Compound, Space group, Functional, ΔHf [eV per atom]
Pt2Ni2SiGe3, Pm, DFT-r2SCAN, -0.42
monoclinic TaWMoP3, "Cm, no. 8", DFT-r2SCAN, -0.69